Within GGA-PBE, Vac_B[0] in cubic BAs (No. 216) (32-atom supercell, As-rich conditions) is found to have an E_form of 2.38 eV.